Formula; Case; Method; max Hirshfeld ρ_spin on one CH₃ ligand; Stockholder spin population of the hfac ligand
gaseous SiMe3(hfac)⁻; doublet, anion of: (hexafluoroacetylacetonato)trimethylsilane; ωB97X-D3(BJ); 0.01; 0.98